Computed values

| Crystal | System | Method | Remark | Result |
|---|---|---|---|---|
| W_4 on TiN(111) whose next N layer is fully replaced by O | best structure from the search, no reaction with the substrate | RPBE | the same calculation in r2SCAN+rVV10 missed its lab check; an idealized termination | −E_form per atom of the adsorbed cluster, relative to isolated adatoms (positive = stable) 1.00 eV; energy per atom relative to the bulk metal 3.13 eV; cohesive energy per atom of the adsorbed cluster, including its bonding to the surface, vs. free atoms (positive = bound) 4.53 eV |
| Cu cluster of 6 atoms on θ-TaN(0001) with the next N layer fully replaced by NH | best structure from the search, no reaction with the substrate | DFT-PBEsol | the same calculation in r2SCAN+rVV10 missed its lab check; an idealized termination | −E_form per atom of the adsorbed cluster, relative to isolated adatoms (positive = stable) 0.52 eV; energy to remove one atom from the cluster as an isolated adatom 0.92 eV; energy per atom relative to the bulk metal 1.54 eV; cohesive energy per atom of the adsorbed cluster, including its bonding to the surface, vs. free atoms (positive = bound) 2.54 eV; fragmentation energy into adsorbed clusters of 4 and 2 atoms 1.69 eV; fragmentation energy into adsorbed clusters of 3 and 3 atoms 1.00 eV |